DFT results

[PBEsol + dilute-defect thermodynamics] Al3Zr [I4/mmm], D0_23 structure, 0.2 at.% excess Al (remark: the same calculation in r2SCAN missed its lab check on diffusion in compounds; may not be converged with the cell's size): E_a = E_f + E_m for diffusion along [001] mediated by Zr antisite-vacancy pairs at 300 °C, effective value = 7.68 eV